Calculated properties

[DFT-PBEsol] AlGaSrTe4 [I222]: longitudinal speed of sound in a polycrystal = 3.152 km/s, transverse speed of sound in a polycrystal = 1.836 km/s, elastic Debye temperature = 191.5 K
[DFT-r2SCAN] ordered Si0.25Ge0.75C [P-43m]: longitudinal speed of sound in a polycrystal = 8.946 km/s, transverse speed of sound in a polycrystal = 5.652 km/s, elastic Debye temperature = 820.0 K